Simulation summary

HSE06 predicts that Sc on Hf's site near the interface of monoclinic HfO2(001) on amorphous SiO2 (1.1 Å into the monoclinic HfO2 from interface 2, at a site bonded to 7 O) (remark: one site in one model; involves a charge at which the stack's own anions bond to each other; this method missed its lab check) has a transition level above valence band of monoclinic HfO2 (+1/-1) of 1.28 eV, a transition level below conduction band of monoclinic HfO2 (+1/-1) of 4.41 eV, a transition level above valence band of amorphous SiO2 (+1/-1) of 1.89 eV and a transition level below conduction band of amorphous SiO2 (+1/-1) of 5.59 eV.